Calculated properties

We ran PBEsol on IrRu (P-6m2) and found that its unit cell dimension a is 2.708 Å, its c lattice constant is 4.307 Å, its density is 17.81 g/cm^3, its mean nearest-neighbour distance is 2.661 Å and its smallest interatomic separation is 2.661 Å. We ran PBEsol on Al on the Cd site in sphalerite-type cadmium selenide (1 of 16 replaced) and found that its unit cell dimension a is 6.067 Å, its average nearest-neighbor distance at the 4-coordinate dopant site is 2.447 Å and its relative variation of the volume per atom is -0.286 %. We ran PBE on Y substituting for Zr (site 1 of 2) in HfZr3O8 (I-42m) (1 in 6) and found that its unit cell dimension a is 5.172 Å, its c lattice constant is 10.57 Å, its average nearest-neighbor distance at the 4-coordinate dopant site is 2.272 Å and its relative variation of the volume per atom is 2.545 %. When PtSeTe (P-3m1) is calculated with PBE, the unit cell dimension a is 3.948 Å and the c lattice constant is 10.37 Å. When NiCu3 (R-3m) is calculated with LDA, the unit cell dimension a is 2.464 Å, the c lattice constant is 24.22 Å, the density is 9.749 g/cm^3, the mean nearest-neighbour distance is 2.454 Å and the smallest interatomic separation is 2.451 Å. When lutetium dihydride (I4/mmm) (with -2% equibiaxial strain applied parallel to (001)) is calculated with PBEsol, the unit cell dimension a is 3.439 Å and the c lattice constant is 5.048 Å. We ran r2SCAN+D3(BJ) on Sc substituting for Ta in 1T-TaS2 (P-3m1) (11.1% Sc) and found that its unit cell dimension a is 3.403 Å, its c lattice constant is 5.898 Å, its average nearest-neighbor distance at the 6-coordinate dopant site is 2.526 Å and its relative variation of the volume per atom is 2.055 %. When Pb substituting for In (site 1 of 2) in YScIn2N4 (Cm) (25% Pb) is calculated with r²SCAN, the unit cell dimension a is 11.12 Å, the b-axis length is 3.361 Å, the c lattice constant is 5.782 Å, the average nearest-neighbor distance at the 6-coordinate dopant site is 2.468 Å and the relative variation of the volume per atom is 3.408 %.